First-principles data

Within r²SCAN molecular dynamics, the recoil ejection of SiHO2 from the surface of Si0.5Ge0.5(100)-(2×1), with one H on each dimer atom, then modified (added O: 6.5 per nm²) (kick along the outward normal to the group SiHO2 as a whole with ligands that it shared with its neighbours, which has 1 Si-O, 1 O-Ge and 1 O-Si bonds to the surface and whose Si lies 1.21 Å below the highest atom, 1.22 nm² cell at 0 K, one trajectory after a recoil of 16.16 eV) is found to have a ΔE_pot(t = 85.15 fs) of 10.32 eV and a ΔE_pot(t = 104.65 fs) of 10.51 eV.